Calculated properties

| compound | symmetry | theory | result |
|---|---|---|---|
| Y2Si2O7 | Pnma | r2SCAN | avg. Bader vol. (Y) 12.4 Å³; avg. Bader vol. (Si) 2.8 Å³; avg. Bader vol. (O) 15.7 Å³ |
| Ba2Pt5Ge4 | Cmce | r2SCAN | avg. Bader vol. (Ba) 26.0 Å³; avg. Bader vol. (Pt) 23.0 Å³; avg. Bader vol. (Ge) 16.7 Å³ |
| magnesium zinc silicide (MgZnSi) | Pnma | r2SCAN | avg. Bader vol. (Mg) 6.4 Å³; avg. Bader vol. (Zn) 16.2 Å³; avg. Bader vol. (Si) 28.1 Å³ |
| Mg2HfZrRh4 | P4/mmm | r2SCAN | avg. Bader vol. (Mg) 5.2 Å³; avg. Bader vol. (Hf) 13.0 Å³; avg. Bader vol. (Zr) 12.9 Å³; avg. Bader vol. (Rh) 22.9 Å³ |
| Sc6IrIn5 | Immm | r2SCAN | avg. Bader vol. (Sc) 12.6 Å³; avg. Bader vol. (Ir) 32.3 Å³; avg. Bader vol. (In) 29.4 Å³ |
| AsTe | P-3m1 | r2SCAN+rVV10 | avg. Bader vol. (As) 21.7 Å³; avg. Bader vol. (Te) 31.8 Å³ |
| Y2GeBr2 | P-3m1 | r2SCAN+rVV10 | avg. Bader vol. (Y) 16.0 Å³; avg. Bader vol. (Ge) 34.5 Å³; avg. Bader vol. (Br) 38.3 Å³ |
| thulium silver telluride (TmAgTe2) | P-3m1 | r2SCAN+rVV10 | avg. Bader vol. (Ag) 20.3 Å³; avg. Bader vol. (Tm) 16.2 Å³; avg. Bader vol. (Te) 37.0 Å³ |
| FeZnGe4 | I4/mcm | r2SCAN | avg. Bader vol. (Fe) 11.8 Å³; avg. Bader vol. (Zn) 12.5 Å³; avg. Bader vol. (Ge) 17.1 Å³ |
| strontium rhodium germanide (SrRh2Ge) | Cmcm | r2SCAN | avg. Bader vol. (Sr) 17.7 Å³; avg. Bader vol. (Rh) 22.4 Å³; avg. Bader vol. (Ge) 16.7 Å³ |
| potassium lithium ruthenium fluoride (K3Li2RuF9) | P-3m1 | r2SCAN | avg. Bader vol. (K) 18.0 Å³; avg. Bader vol. (Li) 3.1 Å³; avg. Bader vol. (Ru) 10.3 Å³; avg. Bader vol. (F) 14.5 Å³ |
| strontium iron oxide (Sr10Fe10O29) | Pmmm | r2SCAN+U | avg. Bader vol. (Sr) 15.2 Å³; avg. Bader vol. (Fe) 7.1 Å³; avg. Bader vol. (O) 12.1 Å³ |
| intermetallic Ca6Pd2Bi | Immm | r2SCAN | avg. Bader vol. (Ca) 18.2 Å³; avg. Bader vol. (Pd) 41.4 Å³; avg. Bader vol. (Bi) 60.7 Å³ |
| IrF3 | Fd-3m | r2SCAN | avg. Bader vol. (Ir) 14.2 Å³; avg. Bader vol. (F) 13.3 Å³ |
| ScCsTeSe | R3m | r2SCAN+rVV10 | avg. Bader vol. (Cs) 36.4 Å³; avg. Bader vol. (Sc) 11.6 Å³; avg. Bader vol. (Te) 43.2 Å³; avg. Bader vol. (Se) 36.4 Å³ |
| Ni3ZnB | Pmma | r2SCAN | avg. Bader vol. (Ni) 10.5 Å³; avg. Bader vol. (Zn) 10.7 Å³; avg. Bader vol. (B) 7.2 Å³ |
| lithium protactinium cobalt hydride (Li2PaCoH8) | P2/m | r2SCAN | avg. Bader vol. (Li) 3.1 Å³; avg. Bader vol. (Pa) 20.0 Å³; avg. Bader vol. (Co) 11.1 Å³; avg. Bader vol. (H) 7.3 Å³ |
| silver copper selenide (AgCuSe4) | P2/c | r2SCAN | avg. Bader vol. (Ag) 20.3 Å³; avg. Bader vol. (Cu) 13.5 Å³; avg. Bader vol. (Se) 25.2 Å³ |
| strontium thorium sulfide (SrThS3) | Pnma | r2SCAN+rVV10 | avg. Bader vol. (Sr) 18.4 Å³; avg. Bader vol. (Th) 20.5 Å³; avg. Bader vol. (S) 29.1 Å³ |
| strontium tantalum oxide (Sr2Ta2O7) | Fd-3m | r2SCAN | avg. Bader vol. (Sr) 16.2 Å³; avg. Bader vol. (Ta) 9.1 Å³; avg. Bader vol. (O) 14.3 Å³ |
| intermetallic RaCaMgBi2 | Cmc2_1 | r2SCAN+rVV10 | avg. Bader vol. (Ra) 36.3 Å³; avg. Bader vol. (Ca) 15.9 Å³; avg. Bader vol. (Mg) 8.8 Å³; avg. Bader vol. (Bi) 59.2 Å³ |
| Cd2VO7P | Cm | r2SCAN | avg. Bader vol. (Cd) 15.0 Å³; avg. Bader vol. (V) 7.4 Å³; avg. Bader vol. (P) 2.8 Å³; avg. Bader vol. (O) 15.1 Å³ |
| intermetallic Hf5TaRh4 | P4/mmm | r2SCAN | avg. Bader vol. (Hf) 14.0 Å³; avg. Bader vol. (Ta) 22.4 Å³; avg. Bader vol. (Rh) 21.2 Å³ |
| potassium erbium chloride (K3ErCl6) | P2_1/c | r2SCAN+rVV10 | avg. Bader vol. (K) 21.3 Å³; avg. Bader vol. (Er) 14.0 Å³; avg. Bader vol. (Cl) 34.1 Å³ |
| Y6Si2Te3Se | C2/m | r2SCAN+rVV10 | avg. Bader vol. (Y) 16.5 Å³; avg. Bader vol. (Si) 35.0 Å³; avg. Bader vol. (Te) 40.1 Å³; avg. Bader vol. (Se) 32.8 Å³ |
| Ce6PSe3S2 | C2/m | r2SCAN | avg. Bader vol. (Ce) 22.2 Å³; avg. Bader vol. (P) 30.5 Å³; avg. Bader vol. (Se) 32.3 Å³; avg. Bader vol. (S) 27.8 Å³ |
| intermetallic SrAu2 | I4_1/amd | r2SCAN | avg. Bader vol. (Sr) 19.5 Å³; avg. Bader vol. (Au) 29.9 Å³ |
| Zr6NbRh2 | C2/m | r2SCAN | avg. Bader vol. (Zr) 17.8 Å³; avg. Bader vol. (Nb) 24.7 Å³; avg. Bader vol. (Rh) 24.1 Å³ |
| intermetallic Zr6TaRh5 | Immm | r2SCAN | avg. Bader vol. (Zr) 14.0 Å³; avg. Bader vol. (Ta) 21.4 Å³; avg. Bader vol. (Rh) 22.0 Å³ |
| intermetallic HfRhPdCu | F-43m | r2SCAN | avg. Bader vol. (Hf) 12.3 Å³; avg. Bader vol. (Rh) 18.3 Å³; avg. Bader vol. (Pd) 17.6 Å³; avg. Bader vol. (Cu) 12.3 Å³ |
| silver bismuth tin sulfide (Ag3Bi3SnS8) | R-3m | r2SCAN | avg. Bader vol. (Ag) 18.8 Å³; avg. Bader vol. (Bi) 22.2 Å³; avg. Bader vol. (Sn) 14.8 Å³; avg. Bader vol. (S) 26.1 Å³ |
| Sc4AgP | F-43m | r2SCAN | avg. Bader vol. (Sc) 14.4 Å³; avg. Bader vol. (Ag) 30.7 Å³; avg. Bader vol. (P) 28.9 Å³ |